Calculated properties

According to DD-PBE0 on HSE06 geometries, Nb_Hf–Zr_Hf in monoclinic HfO2 (charge -1, spin 1, about C1 symmetry, nucleus: Hf with 7 O at 2.06 to 2.25 Å, 3.39 Å from the atom with the most spin) has a net unpaired spin inside the atomic Voronoi polyhedron of 0.007 electrons.

According to r2SCAN, 3C-SiC (F-43m) with Be on 6.25% of the Si sites (3.0×10²¹ cm⁻³) (periodic array of neutral dopants, at the undoped r2SCAN lattice, site symmetry -43m, no spin-orbit coupling) (remark: not checked against measurements; another form is close in energy, and other methods may prefer it; the band is ill-defined at some k-points; the Fermi level is uncertain) has an EV − EF of 0.425 eV and an EC − EF of 2.121 eV.

At the HSE06 on r2SCAN geometries level, an O atom (bonded to 2 In and 1 Ga at 1.86 to 2.10 Å) in a-In–Ga–Zn–O with cation ratio In:Ga:Zn = 3:2:1 (melt-quench model no. 5, without defects) (remark: such values missed their lab check; a learned potential made the glass) shows a NQCC C_Q for ¹⁷O of 5.52 MHz.

At the RPBE on rescaled r2SCAN geometries level, a freestanding (111) thin film (t = 3.03 nm) of AlOs (Pm-3m) (35 atomic layers, symmetric Al termination) (remark: this method missed its lab check on elements' work functions) shows an electron work function of 4.62 eV.

At the HSE06 level, the Ag_In defect in bixbyite In2O3 (charge -1, spin 1/2, on the In site with 6 O at a mean 2.19 Å, about C2 symmetry, nucleus: In with 6 O at 2.09 to 2.22 Å, 3.43 Å from the atom with the most spin, mean of 2 alike) shows an e²Qq/h of ¹¹⁵In of 151 MHz, an asymmetry parameter η of 0.62, a net unpaired spin inside the atomic Voronoi polyhedron of -0.001 electrons, a Ns↑ − Ns↓ in the atom's PAW sphere of -0.001 electrons and a PAW-sphere p spin population of the atom of -0.001 electrons.

According to r2SCAN, Ti at the Rh(111)/TaN(0001) coincidence interface with N-terminated WC-type TaN (substitution at the most compressed Rh site, coverage one solute per 1.00 nm², 16 and 13 surface cells matched, relative rotation 13.9°, TaN strained 1.5% and 1.5%) (remark: not checked against measurements; an idealized interface, with no sites tried inside the TaN) has a segregation energy ΔE_seg from a bulk Rh substitutional site (negative if bound) of -0.24 eV.

At the r2SCAN+rVV10 on r2SCAN geometries level, one impact of a neutral 5 eV O atom on free monolayer of h-BN (incident along the normal, on a line that passes 0.71 Å from B at the top and 0.73 Å from N at the top, slab at 0 K) (remark: not checked against measurements; one trajectory, not a mean) shows a ΔE_final of the relaxed O-holding slab and everything that left it, at rest, relative to the untouched slab plus free O of -1.33 eV.

According to HISS, a single Ge vacancy in the near-interface region of SiO2 on (001)-oriented Ge (4.9 Å into the Ge from interface 1, Ge coordination 4) (remark: one site in one model; not converged with the cell's size; the same calculation in HSE06 missed its lab check) has an effective correlation energy U_eff at charge state 0 of 0.28 eV, an effective correlation energy U_eff at charge state -1 of 0.45 eV and an effective correlation energy U_eff at charge state -2 of 0.21 eV.

According to RPBE//r2SCAN+rVV10, the etch step SOCl2(g) → Cl (on 2 La) + SOCl (on 1 La and 1 O), with the surface's La-O formed (SOCl2 breaking its S-Cl bond) on bare (0001) surface of hexagonal La2O3 (periodic slab with a lateral area of 1.20 nm²) (remark: not checked against measurements; a barrierless path may exist; the path starts from an adduct; the saddle covers only a later part of the step) has an activation energy from the adsorbed state of 0.17 eV and a TS energy relative to isolated reactants of 0.19 eV.

According to harmonic transition-state theory on rev-vdW-DF2, the reaction TiCpCl3* → TiCpCl2* + Cl* on Si-terminated C54-TiSi2(111) precovered with 17.6 Ti per nm² (simulation cell of 1.36 nm² in the surface plane) (remark: this method missed its lab check on clean surfaces' barriers; the program warned about an electronic state; an adsorbed state may be short-lived; it may split as it lands; may be too fast, as any rise to the separated fragments isn't counted) has a log10 of the rate constant of the forward reaction in s⁻¹ at 200 °C of 11.8, a log10 of the rate constant of the forward reaction in s⁻¹ at 300 °C of 11.9 and a log10 of the rate constant of the forward reaction in s⁻¹ at 400 °C of 12.0.

At the HSE06 on r2SCAN geometries level, an O atom (bonded to 1 In and 2 Zn; to 2 In and 2 Zn without the defect; 3.98 Å from the defect) at interstitial H (charge -1; as a hydroxyl; nearest metals Zn at 2.6 Å, Zn at 2.7 Å, In at 3.0 Å, Ga at 3.5 Å and In at 3.8 Å) in amorphous InGaZnO4 of low density (4.75 g/cm³) (remark: such values missed their lab check; a learned potential made the glass; the structure isn't a minimum in HSE06; metals trap two of the electrons, and in HSE06 such forms are almost never as stable as charge +1; includes a lasting rearrangement of the glass) shows a NQCC C_Q for ¹⁷O of -3.56 MHz.

According to binary-encounter-Bethe (BEB) theory on Hartree-Fock orbitals with an ωB97M-V threshold, gaseous ZrMeCl (name: chloro(methyl)zirconium) (remark: not checked against measurements; its ionization threshold is unsure; a ground state's spin is unsure) has a total electron-impact ionization cross section Q_ion(10 eV) of 0.989 Å² and a total electron-impact ionization cross section Q_ion(12 eV) of 1.73 Å².

At the PBEsol level, the band of the O-H stretch of hydrogen-bonded OH bonded to Si (one mode per cell) at the reacting site before the step Al-O-H* + Hf(NMe2)4 → Al-O-Hf(NMe2)3* + HNMe2 (earlier: AlMe3 monomer binds at O-H and loses Me as CH4, then H2O replaces the grafted group's Me with OH, releasing CH4 (twice)) on α-cristobalite SiO2(101) slab bearing 4.9 single silanols (≡Si-OH) per square nanometer of surface (lateral cell size 1.6 nm²) (remark: not checked against measurements; rough, from few k-points) shows an integrated IR absorption intensity per cell, summed over both in-plane polarisations of 1900 km/mol.

At the transition-state theory on r2SCAN+rVV10 level, the reaction B-O + CH3OH → B-OCH3 + H-O of one molecule with one B-O bond in BPSG with an atomic ratio B:P:Si = 3:2:14 (modeled as Si28B6P4O75) (attack on B in one BO3 unit, breaking a representative 1.36 Å bond to the O that bridges 1 B and 1 Si at 124°) (remark: not checked against measurements; the glass is a bond-switching model; no tunnelling or back reaction) shows a common logarithm of the preexponential factor A in s⁻¹ (T = 25 °C, zero-point contribution included) of 12.7, a common logarithm of the rate constant in s⁻¹ at T = 400 °C, given a molecule neighboring the bond of -2.5, a log10 of the reaction rate per bond in s⁻¹ at 400 °C, in equilibrium with the gas at 1 bar of -5.7, a common logarithm of the preexponential factor A in s⁻¹ (T = 400 °C, zero-point contribution included) of 11.8, a common logarithm of the rate constant in s⁻¹ at T = 900 °C, given a molecule neighboring the bond of 3.3 and a log10 of the reaction rate per bond in s⁻¹ at 900 °C, in equilibrium with the gas at 1 bar of -1.6.

At the HSE06 level, Li_Ga–Sn_Ga in monoclinic Ga2O3 (charge 0, spin 1/2, on the Ga site with 6 O at a mean 2.00 Å and the Ga site with 6 O at a mean 2.00 Å, about C1 symmetry, nucleus: Sn with 6 O at 1.96 to 2.14 Å, part of the defect, 4.79 Å from the atom with the most spin) (remark: the isotropic part lacks core polarization) shows a tin-119 hyperfine tensor eigenvalue with the smallest absolute value of 1.39 MHz, a ¹¹⁹Sn hyperfine A-tensor eigenvalue with the second-largest absolute value of 2.09 MHz and a largest-magnitude principal value of the ¹¹⁹Sn hyperfine tensor of 2.10 MHz.

According to HSE06 on r2SCAN geometries, an O atom (bonded to 3 Ga; 2.90 Å from the defect) at an O vacancy (charge +2; the missing O was bonded to 3 Ga; nearest metals Ga at 1.9 Å, Ga at 2.6 Å, Ga at 2.8 Å, Ga at 3.0 Å and Ga at 3.0 Å) in amorphous oxide of Ga and Zn in the atomic ratio 5:1 (remark: such values missed their lab check; a learned potential made the glass; includes a lasting rearrangement of the glass) has a NQCC C_Q for ¹⁷O of 6.06 MHz.

According to harmonic transition-state theory on RPBE//rev-vdW-DF2, the reaction CCCHCHCC* → CHCHCC* + C2* on Si/Ti-terminated Ti5Si3(0001) (remark: the program warned about an electronic state) has a log10 of the rate constant of the forward reaction in s⁻¹ at 200 °C of 0.6, a log10 of the rate constant of the forward reaction in s⁻¹ at 300 °C of 2.8 and a log10 of the rate constant of the forward reaction in s⁻¹ at 400 °C of 4.3.

At the r2SCAN on HSE06 geometries level, the Ga_Zr defect in monoclinic ZrO2 (P21/c) (charge +2, spin 3/2, about C1 symmetry, nucleus: O with 2 Zr at 2.05 to 2.11 Å and 1 O at 2.30 Å, 3.07 Å from the atom with the most spin) (remark: a lower, rearranged state exists; in a test radical the isotropic part was over 25% off the all-electron value) shows an a_iso(¹⁷O) of -26.6 MHz and an anisotropic ¹⁷O hyperfine coupling constant b (A∥ = a + 2b) of -30.8 MHz.

At the CCSD(T)//ωB97X-D3(BJ) level, YCl3 + CH3CH(CH3)OH → Y(CH3CH(CH3)O)Cl2 + HCl (protonolysis, gas phase) (remark: the same calculation in ωB97M-V missed its lab check on transition metals' reaction enthalpies) shows a 298 K reaction enthalpy of 22.1 kJ/mol.

At the r2SCAN ΔSCF level, a Zn atom (with a share of the trapped electrons; neighbours O at 1.99, 2.04 and 2.09 Å; nearest metal Ga at 2.36 Å; 4.92 Å from the defect) at interstitial H (charge -1; as a hydroxyl; nearest metals Zn at 2.4 Å, Ga at 2.4 Å, Ga at 2.6 Å, Ga at 2.8 Å and Zn at 3.1 Å) in a-In–Ga–Zn–O with cation ratio In:Ga:Zn = 1:3:6 (remark: not checked against measurements; a learned potential made the glass; metals trap two of the electrons, and in HSE06 such forms are almost never as stable as charge +1; without the cell's charged background, about 0.2 eV higher per unit of positive charge) shows a Zn 2p XPS binding energy shift vs. the mean over Zn atoms in the defect-free film of -0.05 eV.

At the PBEsol on HSE06 geometries level, the Re_Si defect in zinc-blende SiGe (F-43m) (ordered alloy, defect charge +1, spin quantum number 1, close to Td) (remark: another electronic state than HSE06's; not a gapped ground state in this method) shows a N↑ − N↓ summed over all Ge atoms of 0.55 electrons, a N↑ − N↓ summed over all Re atoms of 0.80 electrons and a N↑ − N↓ summed over all Si atoms of 0.65 electrons.

At the r2SCAN+rVV10 level, Ca/Zr co-substituted wurtzite GaN with cation-site fractions of 16.7% Ca and 16.7% Zr ((0001) film, in-plane biaxial strain -2%, a single quasi-random Ga32Ca8Zr8N48 configuration, best (lowest) unconstrained path found for reversing P in 48 f.u.) (remark: not checked against measurements) shows an energy barrier to polarisation reversal, ΔEb of 65.5 meV per formula unit.

According to ωB97M-V/SMD//B3LYP-D4, aqueous-phase scission of the silicon–oxygen bond in Si(OSiH3)2F-OSiH3 (a molecular model for SiO2) by the F⁻ ion (associative pathway, 3 additional explicit waters, etchant concentration 1 mol/L) (remark: this method missed its lab check) has a ΔE_elec of the intermediate (adduct) vs. separated reactants of -78.2 kJ/mol.

At the B3LYP-D4/C-PCM level, the reaction of neutral HF with Si(OH)3-CF3 in water that breaks the Si-C bond (cluster model of an as-made or post-plasma low-k film) (associative pathway, 3 additional explicit waters, etchant concentration 1 mol/L) (remark: this method missed its lab check) shows a free energy difference at 25 °C between the two points that fix the ωB97M-V barrier (upper minus lower) of 77.2 kJ/mol.